{"compound": "NaO₂Br", "space_group": "C2/c, monoclinic", "system": "at the lattice parameters of NaO₂Cl", "method": "DFT-HSE06", "calculated energy band gap [eV]": 3.06}
{"compound": "Nb6MnMg", "space_group": "Pm-3", "system": "-2.4% uniaxial strain along [111]", "method": "DFT-PBEsol", "remark": "doubtful: the average over energy may be far from the value at the Fermi level itself, and can even change the other way", "DOS within ~0.2 eV of E_F [states/eV per atom]": 0.735}